Q: What does r2SCAN on HSE06 geometries give for S on Si's site next to Te on Si's site in diamond cubic Si (Fd-3m) (charge +1, spin 1/2, about Cs symmetry, nucleus: Si with 4 Si at 2.35 to 2.36 Å, 3.85 Å from the atom with the most spin, mean of 2 alike) (remark: probably depends on the cell's size; sensitive to the k-mesh; the isotropic part lacks core polarization)?
A: The ²⁹Si a_iso is -18.3 MHz and the ²⁹Si anisotropic hyperfine parameter b (with A∥ = a + 2b) is -0.69 MHz.

Q: What does PBEsol on HSE06 geometries give for Si on C's site next to Ti on Si's site in 4H-SiC (P63mc) (4H polytype, charge +3, spin 1/2, on the quasi-cubic site of C and the quasi-cubic site of Si, about Cs symmetry, nucleus: Si with 4 C at 1.85 to 1.92 Å, 2.81 Å from the atom with the most spin, mean of 2 alike) (remark: the ground state is unsure; the isotropic part lacks core polarization)?
A: The ²⁹Si a_iso is -11.7 MHz and the ²⁹Si anisotropic hyperfine parameter b (with A∥ = a + 2b) is -0.42 MHz.

Task: estimate the DFT-HSE06 result for a Si-on-N antisite complexed with an O atom occupying a N lattice site in beta-silicon nitride (charge -1, spin 1/2, on the N site with 3 Si at a mean 1.74 Å and the N site with 3 Si at a mean 1.74 Å, about C1 symmetry, nucleus: Si with 1 O at 1.66 Å, 2 N at 1.73 to 1.75 Å and 1 Si at 2.17 Å, 3.22 Å from the atom with the most spin) (remark: the isotropic part lacks core polarization).
Answer: ²⁹Si a_iso -29.0 MHz and ²⁹Si anisotropic hyperfine parameter b (with A∥ = a + 2b) -3.60 MHz